formula; system; method; result
gas-phase reaction Ru(cyclo[CHCHCHCHN])(EtCp) + SiH(OSiH3)3 → RuH(cyclo[CHCHCHCHN]) + Si(OSiH3)3(cyclo[C(CH2CH3)CHCHCHCH]); "second reactant: a molecular model of a hydride; surface modeled: silica"; ωB97X-D3(BJ); "ΔSTS (298 K, 1 bar, singlet, step 1 of 2, vs. separated reactants) -210.4 J/(mol K); vibrational zero-point term in H(TS) − H(separated reactants) for elementary step 1 of 2 along the singlet route 3.5 kJ mol⁻¹"
gas-phase ligand exchange Sc(Me-amd)Cp2 + SiH2Cl2 → ScCp2Cl + SiH2ClN(C(CH3)(NCH3))(CH3); Me-amd: N,N'-dimethylacetamidinate; ωB97X-D3(BJ); "ΔSTS (298 K, 1 bar, singlet, step 1 of 2, vs. separated reactants) -242.0 J/(mol K); vibrational zero-point term in H(TS) − H(separated reactants) for elementary step 1 of 2 along the singlet route 17.2 kJ mol⁻¹"
the gas-phase ligand exchange BBr3 + Al(CH3)2Cl → BBr2Cl + Al(CH3)2Br; -; ωB97X-D3(BJ); "ΔSTS (298 K, 1 bar, singlet, step 1 of 2, vs. separated reactants) -172.3 J/(mol K); vibrational zero-point term in H(TS) − H(separated reactants) for elementary step 1 of 2 along the singlet route 2.0 kJ mol⁻¹"
gas-phase oxidative-addition pathway from IrCl3 + SiH2Cl2 to IrH(SiHCl2)Cl3; -; ωB97X-D3(BJ); "relative entropy of the step-1-of-2 transition state with respect to the separated reactants at 298 K and 1 bar, triplet pathway -175.9 J/(mol K); ZPE contribution to the activation enthalpy ΔH‡ relative to separated reactants, triplet path, step 1 of 2 2.3 kJ mol⁻¹"